{"compound": "gaseous AlH2I⁻", "system": "doublet, anion of: dihydridoiodoaluminium", "method": "ωB97X-D3(BJ)", "Hirshfeld charge on Al [e]": -0.11, "per-atom H Hirshfeld charge [e]": -0.23, "Hirshfeld charge on I [e]": -0.43, "integrated spin density on the Al atom (Hirshfeld partitioning)": 0.80, "Hirshfeld N_α − N_β for each H atom": 0.06, "integrated spin density on the I atom (Hirshfeld partitioning)": 0.09}
{"compound": "rutile TiO2 supercell (8 formula units) with 1 Ge substituting for Ti", "system": "C2/m film in (001) orientation, strained 0% along both in-plane directions", "method": "DD-PBE0 on r2SCAN+rVV10 geometries", "remark": "not checked against measurements", "calculated band gap E_g [eV]": 3.13}
{"compound": "H-covered Si(001)-2×1, with its top two layers of Ge", "system": "reaction H* + H* → H2(g) (recombinative desorption) with one atom from each of two neighbouring top atoms that aren't dimerised (GeH-H and GeH-H), surface supercell of 2.36 nm²", "method": "rev-vdW-DF2//r2SCAN+rVV10", "remark": "r2SCAN+rVV10 missed its lab check on barriers; a lower path may exist", "ΔE‡ [eV]": 1.81, "reverse barrier from the adsorbed products [eV]": 1.98}
{"compound": "clean GaN(10-10) surface with one substitutional scandium atom at the nearest like top-layer site not directly bonded to the reacting site", "system": "reaction NH3(g) → NH2* + H* (dissociative adsorption; NH2 goes to the Ga atom and H to the N atom) at two bonded surface atoms (bare Ga and bare N), surface supercell of 1.32 nm²", "method": "transition-state theory on rev-vdW-DF2//r2SCAN+rVV10", "remark": "r2SCAN+rVV10 missed its lab check on barriers; the adsorbed state is at another site", "base-10 logarithm of the rate constant (s⁻¹) at 700 °C, with the adsorbed state as the initial state": 9.1, "base-10 logarithm of the rate constant (s⁻¹) at 900 °C, with the adsorbed state as the initial state": 9.9, "base-10 logarithm of the rate constant (s⁻¹) at 1100 °C, with the adsorbed state as the initial state": 10.4}
{"compound": "vacuum-separated HfO2 (010) slab containing 6 cation layers and constructed from the monoclinic structure (space group P21/c)", "system": "clean film held at +1.5% biaxial lattice strain", "method": "one-shot HSE06 on r2SCAN+rVV10 orbitals and geometries", "remark": "not checked against measurements; the k-mesh can miss a band edge", "EA (bulk band edge, mean of both faces) [eV]": 3.18}
{"compound": "gaseous ReO(OMe)", "system": "name: methoxooxorhenium", "method": "ωB97M-V//ωB97X-D3(BJ)", "remark": "not checked against measurements", "vertical ionization energy [eV]": 8.31, "IP_ad [eV]": 8.21, "electron affinity at the fixed neutral geometry [eV]": 1.39, "electron affinity E(optimized neutral) − E(optimized anion) [eV]": 1.62, "VDE of the anion [eV]": 1.80}
{"compound": "the gas-phase dissociative electron attachment e⁻ + AlCl2(OH) → AlCl(OH)⁻ + Cl", "method": "ωB97M-V//ωB97X-D3(BJ)", "remark": "not checked against measurements", "0 K thermochemical limit for the reaction [eV]": 3.04}
{"compound": "unsupported (111) nanosheet comprising 2 cationic layers of c-ZrO2 (Fm-3m)", "system": "pristine surface, fixed symmetry", "method": "r2SCAN+rVV10", "remark": "not checked against measurements; keeps its phase only while its symmetry is held", "mean nearest-neighbor cation–anion distance in cation layer 1 from the surface (two-face average) [Å]": 2.190}